1. O-site N with added H close to the a-Al2O3/a-InGaZnO4 interface, 6.6 Å into the a-InGaZnO4 from interface 2: hybrid DFT (HSE06) (remark: one site in one model; this method missed its lab check) isotropic hyperfine coupling constant A_iso of the 14N nucleus with the most spin density, charge state +1 34.1 MHz
2. gallium vacancy near the interface of SiO2 with the (1-100) surface of GaN, 6.2 Å from interface 2 on the GaN side, site with 4 N neighbors: hybrid DFT (HSE06) (remark: one site in one model; this method missed its lab check) isotropic hyperfine coupling constant A_iso of the 14N nucleus with the most spin density, charge state -1 19.2 MHz
3. O vacancy plus N close to the interface between amorphous Al2O3 and β-phase Ga2O3(-201), 0.7 Å into the a-Al2O3 from interface 2: hybrid DFT (HSE06) (remark: one site in one model; this method missed its lab check) isotropic hyperfine coupling constant A_iso of the 14N nucleus with the most spin density, charge state +4 51.6 MHz
4. N_O near the a-Al2O3/a-InGa3Zn2O8 interface, at a depth of 5.2 Å in amorphous Al2O3 from interface 1, 4-fold coordinated by Al: hybrid DFT (HSE06) (remark: one site in one model; this method missed its lab check) isotropic hyperfine coupling constant A_iso of the 14N nucleus with the most spin density, charge state +2 26.3 MHz